When Ti4NbN5 (R-3m) is calculated with PET-OMat-S (machine-learned potential), the lowest optical phonon frequency at Γ (imaginary shown as negative) is 114.3 cm-1.
When Au1 In1 S3 (C2/c) is calculated with PET-OMAD-S (machine-learned potential), the lowest optical phonon frequency at Γ (imaginary shown as negative) is 43.05 cm-1.
When cinnabar-type HgTe ((0001) plane strained biaxially by +2.25%, remaining dimensions unchanged) is calculated with DFT (PBEsol), the lowest optical phonon frequency at Γ (imaginary shown as negative) is 18.03 cm-1.
When fluorite ThO₂ (strained +1.8% in shear between [001] and [110]) is calculated with DFT (PBEsol), the lowest optical phonon frequency at Γ (imaginary shown as negative) is 274.4 cm-1.
When Zr2Si3C5 (R3m) is calculated with MACE-MPA-0 (machine-learned potential), the lowest optical phonon frequency at Γ (imaginary shown as negative) is -52.15 cm-1.
When Cd1 Mg1 O6 Zn4 (Cm) is calculated with SevenNet-l3i5 (machine-learned potential), the lowest optical phonon frequency at Γ (imaginary shown as negative) is 63.89 cm-1.
We ran DFT (PBE) on Al1 Ti1 (P6̄m2) and found that its lowest optical phonon frequency at Γ (imaginary shown as negative) is 180.0 cm-1.
We ran GFN1-xTB (tight binding) on As2 B3 Ga1 N2 (Cm) and found that its lowest optical phonon frequency at Γ (imaginary shown as negative) is -101.3 cm-1.